First-principles data

bare WC(0001), ending in W, ordered monolayer of the phosphonic acid C12H27O3P (R-PO(OH)2 → RPO3H* + ½ H2, R = dodecyl), molecules packed at 4.55 per nm², 1 to a cell | rev-vdW-DF2 (remark: this kind of calculation missed its lab check; such changes were mostly too negative) | change in work function on coating -2.88 eV
clean nickel (111) surface, ordered monolayer of the phosphonic acid C8H19O3P (R-PO(OH)2 → RPO3* + H2, R = octyl), molecules packed at 4.81 per nm², 1 to a cell | rev-vdW-DF2 (remark: this kind of calculation missed its lab check; such changes were mostly too negative) | change in work function on coating -1.24 eV
clean rhodium (111) surface, ordered monolayer of the phosphonic acid C11H26NO3P (R-PO(OH)2 → RPO3H* + ½ H2, R = 11-aminoundecyl), molecules packed at 4.6 per nm², 2 to a cell | rev-vdW-DF2 (remark: this kind of calculation missed its lab check; such changes were mostly too negative) | change in work function on coating -1.63 eV
bare monoclinic ZrO2(001) substrate, ordered monolayer of the thiol C6H6S (R-SH → RS* + H*, R = phenyl, H* on a surface anion), molecules packed at 2.48 per nm², 2 to a cell | BEEF-vdW on rev-vdW-DF2 geometries (remark: this kind of calculation missed its lab check; such changes were mostly too negative; the surface may rebuild to a lower form) | change in work function on coating (the step in the vacuum level, with no band bending) -0.67 eV
pristine (110) surface of rutile SnO2, ordered monolayer of the phosphonic acid C6H6F9O3P (R-PO(OH)2 → RPO3H* + H*, R = 1H,1H,2H,2H-perfluorohexyl, H* on a surface anion), molecules packed at 1.86 per nm², 2 to a cell | BEEF-vdW on rev-vdW-DF2 geometries (remark: this kind of calculation missed its lab check; sensitive to the slab's thickness; such changes were mostly too negative; protons moved, so the layer isn't quite the equation's product) | change in work function on coating (the step in the vacuum level, with no band bending) 0.01 eV
clean iridium (111) surface, ordered monolayer of the alcohol C10H5F17O (R-OH → RO* + ½ H2, R = 1H,1H,2H,2H-perfluorodecyl), molecules packed at 2.24 per nm², 1 to a cell | r2SCAN+rVV10 on rev-vdW-DF2 geometries (remark: this kind of calculation missed its lab check; such changes were mostly too negative) | change in work function on coating 0.14 eV
bare AlN(10-10), ordered monolayer of the carboxylic acid C7H6O2 (R-COOH → RCOO* + H*, R = phenyl, H* on a surface anion), 4.32 molecules per nm², 2 per cell | optB88-vdW on rev-vdW-DF2 geometries (remark: this kind of calculation missed its lab check; such changes were mostly too negative) | change in work function on coating (the step in the vacuum level, with no band bending) -1.30 eV
unfunctionalized ZrN(100), ordered monolayer of the carboxylic acid C19H38O2 (R-COOH → RCOO* + ½ H2, R = octadecyl), molecules packed at 4.77 per nm², 1 to a cell | r2SCAN+rVV10 on rev-vdW-DF2 geometries (remark: this kind of calculation missed its lab check; such changes were mostly too negative) | change in work function on coating 0.27 eV
bare β-Ga2O3(010), ordered monolayer of the amine C4H11N (R-NH2 → RNH2*, R = butyl), 4.37 molecules per nm², 3 per cell | r2SCAN+rVV10 on rev-vdW-DF2 geometries (remark: this kind of calculation missed its lab check; such changes were mostly too negative; includes a rearrangement of the surface) | change in work function on coating (the step in the vacuum level, with no band bending) -2.44 eV
bare Cu(111), ordered monolayer of the alcohol C10H5F17O (R-OH → RO* + ½ H2, R = 1H,1H,2H,2H-perfluorodecyl), 3.04 molecules per nm², 1 per cell | rev-vdW-DF2 (remark: this kind of calculation missed its lab check; such changes were mostly too negative) | change in work function on coating -0.21 eV
bare tetragonal SrTiO3(001), SrO-ended, ordered monolayer of the sulfonic acid C8H18O3S (R-SO3H → RSO3* + H*, R = octyl, H* on a surface anion), molecules packed at 3.3 per nm², 1 to a cell | BEEF-vdW on rev-vdW-DF2 geometries (remark: this kind of calculation missed its lab check; such changes were mostly too negative) | change in work function on coating (the step in the vacuum level, with no band bending) 1.49 eV
unfunctionalized TiN(100), ordered monolayer of the thiol C11H22S (R-SH → RS* + ½ H2, R = undec-10-enyl), molecules packed at 3.2 per nm², 2 to a cell | r2SCAN+rVV10 on rev-vdW-DF2 geometries (remark: this kind of calculation missed its lab check; such changes were mostly too negative) | change in work function on coating 1.24 eV
pristine (110) surface of rutile TiO2, ordered monolayer of the amine C6H7N (R-NH2 → RNH2*, R = phenyl), molecules packed at 5.23 per nm², 2 to a cell | optB88-vdW on rev-vdW-DF2 geometries (remark: this kind of calculation missed its lab check; sensitive to the slab's thickness; such changes were mostly too negative; not every molecule is bonded to the surface) | change in work function on coating (the step in the vacuum level, with no band bending) -0.64 eV
clean gold (111) surface, ordered monolayer of the sulfonic acid C10H5F17O3S (R-SO3H → RSO3* + ½ H2, R = 1H,1H,2H,2H-perfluorodecyl), molecules packed at 3.43 per nm², 1 to a cell | rev-vdW-DF2 (remark: this kind of calculation missed its lab check; such changes were mostly too negative; without the herringbone reconstruction) | change in work function on coating 1.28 eV
clean platinum (111) surface, ordered monolayer of the carboxylic acid C12H25NO2 (R-COOH → RCOO* + ½ H2, R = 11-aminoundecyl), molecules packed at 5 per nm², 1 to a cell | rev-vdW-DF2 (remark: this kind of calculation missed its lab check; such changes were mostly too negative) | change in work function on coating -2.31 eV
bare MgO(100), ordered monolayer of the carboxylic acid C5H10O2 (R-COOH → RCOO* + H*, R = butyl, H* on a surface anion), 3.25 molecules per nm², 2 per cell | BEEF-vdW on rev-vdW-DF2 geometries (remark: this kind of calculation missed its lab check; such changes were mostly too negative) | change in work function on coating (the step in the vacuum level, with no band bending) 0.56 eV
bare (001) face of tetragonal W2N adopting the β-Mo2N structure, ordered monolayer of the thiol C18H38S (R-SH → RS* + ½ H2, R = octadecyl), molecules packed at 5.46 per nm², 1 to a cell | r2SCAN+rVV10 on rev-vdW-DF2 geometries (remark: this kind of calculation missed its lab check; such changes were mostly too negative) | change in work function on coating -0.78 eV
pristine (110) surface of rutile GeO2, ordered monolayer of the thiol C10H5F17S (R-SH → RS* + H*, R = 1H,1H,2H,2H-perfluorodecyl, H* on a surface anion), molecules packed at 3.74 per nm², 2 to a cell | BEEF-vdW on rev-vdW-DF2 geometries (remark: this kind of calculation missed its lab check; sensitive to the slab's thickness; such changes were mostly too negative) | change in work function on coating (the step in the vacuum level, with no band bending) -0.40 eV
unfunctionalized GaN(10-10), ordered monolayer of the phosphonic acid C12H24F3O3P (R-PO(OH)2 → RPO3H* + H*, R = 12,12,12-trifluorododecyl, H* on a surface anion), molecules packed at 2.43 per nm², 2 to a cell | optB88-vdW on rev-vdW-DF2 geometries (remark: this kind of calculation missed its lab check; such changes were mostly too negative; protons moved, so the layer isn't quite the equation's product) | change in work function on coating (the step in the vacuum level, with no band bending) 1.02 eV
clean tungsten (110) surface, ordered monolayer of the carboxylic acid C13H23F3O2 (R-COOH → RCOO* + ½ H2, R = 12,12,12-trifluorododecyl), molecules packed at 3.54 per nm², 1 to a cell | BEEF-vdW on rev-vdW-DF2 geometries (remark: this kind of calculation missed its lab check; such changes were mostly too negative; a carboxylate has bent over, and binds through its carbon too) | change in work function on coating -0.12 eV
unfunctionalized RuO2(110), ordered monolayer of the phosphonic acid C18H39O3P (R-PO(OH)2 → RPO3H* + H*, R = octadecyl, H* on a surface anion), molecules packed at 5.1 per nm², 2 to a cell | BEEF-vdW on rev-vdW-DF2 geometries (remark: this kind of calculation missed its lab check; r2SCAN+rVV10's magnetism here may be an artefact; such changes were mostly too negative; not every molecule is bonded to the surface; protons moved, so the layer isn't quite the equation's product; without spin, though the layer may be magnetic) | change in work function on coating -0.73 eV
unfunctionalized NiAl(110), ordered monolayer of the sulfonic acid C8H18O3S (R-SO3H → RSO3* + ½ H2, R = octyl), molecules packed at 4.33 per nm², 1 to a cell | optB88-vdW on rev-vdW-DF2 geometries (remark: this kind of calculation missed its lab check; such changes were mostly too negative; noisy by about 0.05 eV) | change in work function on coating -1.40 eV
bare monoclinic HfO2(-111) substrate, ordered monolayer of the carboxylic acid C12H25NO2 (R-COOH → RCOO* + H*, R = 11-aminoundecyl, H* on a surface anion), molecules packed at 4.58 per nm², 2 to a cell | rev-vdW-DF2 (remark: this kind of calculation missed its lab check; such changes were mostly too negative) | change in work function on coating (the step in the vacuum level, with no band bending) -2.22 eV
hexagonal 4H-SiC(0001) with one OH per top-layer Si, ordered monolayer of the aminosilane C8H21NSi (O-H* + R-SiMe2(NMe2) → O-SiMe2R* + HNMe2, R = butyl), molecules packed at 3.05 per nm², 1 to a cell | BEEF-vdW on rev-vdW-DF2 geometries (remark: this kind of calculation missed its lab check; on the hexagonally stacked one of this polytype's two terraces; such changes were mostly too negative; the uncoated slab has two close forms, which differ in work function; the reference surface relaxed to a lower form) | change in work function on coating (the step in the vacuum level, with no band bending) -0.23 eV
unfunctionalized Cu2O(111), ordered monolayer of the carboxylic acid C7HF5O2 (R-COOH → RCOO* + H*, R = pentafluorophenyl, H* on a surface anion), molecules packed at 2.15 per nm², 2 to a cell | optB88-vdW on rev-vdW-DF2 geometries (remark: this kind of calculation missed its lab check; such changes were mostly too negative; a non-stoichiometric surface may be more stable; protons moved, so the layer isn't quite the equation's product; includes a rearrangement of the surface) | change in work function on coating (the step in the vacuum level, with no band bending) 0.14 eV
bare CoSi2(111), ending in a Si-Co-Si trilayer, ordered monolayer of the amine C4H11N (R-NH2 → RNH2*, R = butyl), molecules packed at 4.1 per nm², 2 to a cell | r2SCAN+rVV10 on rev-vdW-DF2 geometries (remark: this kind of calculation missed its lab check; such changes were mostly too negative; not every molecule is bonded to the surface) | change in work function on coating -2.46 eV
bare Ag(111), ordered monolayer of the thiol C12H23F3S (R-SH → RS* + ½ H2, R = 12,12,12-trifluorododecyl), 3.47 molecules per nm², 1 per cell | r2SCAN+rVV10 on rev-vdW-DF2 geometries (remark: this kind of calculation missed its lab check; without the metal adatoms that real thiolates bind; such changes were mostly too negative) | change in work function on coating 0.50 eV
bare Pd(111), ordered monolayer of the carboxylic acid C5H10O2 (R-COOH → RCOO* + ½ H2, R = butyl), 5.09 molecules per nm², 1 per cell | BEEF-vdW on rev-vdW-DF2 geometries (remark: this kind of calculation missed its lab check; r2SCAN+rVV10's magnetism here may be an artefact; such changes were mostly too negative) | change in work function on coating -1.19 eV
H-passivated Si(110) surface with one H per top-layer Si, ordered monolayer of the alkene C8H8 (Si-H* + R-CH=CH2 → Si-CH2CH2R*, R = phenyl), molecules packed at 3.19 per nm², 2 to a cell | optB88-vdW on rev-vdW-DF2 geometries (remark: this kind of calculation missed its lab check; such changes were mostly too negative) | change in work function on coating (the step in the vacuum level, with no band bending) -0.27 eV
bare (0001) surface of θ-TaN ending in an Ta layer, ordered monolayer of the phosphonic acid C18H39O3P (R-PO(OH)2 → RPO3H* + ½ H2, R = octadecyl), molecules packed at 3.36 per nm², 1 to a cell | r2SCAN+rVV10 on rev-vdW-DF2 geometries (remark: this kind of calculation missed its lab check; such changes were mostly too negative; a packing that reacted further is lower, so the layer may not last) | change in work function on coating -3.18 eV
unfunctionalized RuAl(110), ordered monolayer of the sulfonic acid C10H5F17O3S (R-SO3H → RSO3* + ½ H2, R = 1H,1H,2H,2H-perfluorodecyl), molecules packed at 3.19 per nm², 2 to a cell | r2SCAN+rVV10 on rev-vdW-DF2 geometries (remark: this kind of calculation missed its lab check; r2SCAN+rVV10's magnetism here may be an artefact; such changes were mostly too negative) | change in work function on coating 0.51 eV
diamond(111) fully terminated by H, one H per top-layer C atom, ordered monolayer of the alkene C12H7F17 (C-H* + R-CH=CH2 → C-CH2CH2R*, R = 1H,1H,2H,2H-perfluorodecyl), molecules packed at 3.04 per nm², 1 to a cell | optB88-vdW on rev-vdW-DF2 geometries (remark: this kind of calculation missed its lab check; such changes were mostly too negative) | change in work function on coating (the step in the vacuum level, with no band bending) 0.55 eV